bcc Fe, (111)-oriented surface, thickness t = 7.2 Å by PBE+rVV10L (remark: doubtful: it includes the strain energy of another functional's geometry) => surface energy γ 3.15 J/m^2 [measured: Fe (α (bcc), Im-3m): mean surface energy = 2.2 J/m²]
L12 Ni₃Fe in #221, (111)-oriented surface, thickness t = 8.1 Å by WC (remark: doubtful: it includes the strain energy of another functional's geometry) => surface energy γ 2.33 J/m^2
TiSiO4 in C2/m, (100) surface, 13.3 Å film by DFT (PBEsol) => surface energy γ 1.08 J/m^2
LiAg₂Ga in #225, (110)-oriented surface, thickness t = 9.0 Å by DFT (PBEsol) (remark: doubtful: it includes the strain energy of another functional's geometry) => surface energy γ 0.93 J/m^2